First-principles data

Within rev-vdW-DF2, GeSi (space group Pmm2, No. 25) (biaxial ε_∥ = +3%, (001) plane) is found to have a mean biaxial stress (tension positive) of 3.735 GPa.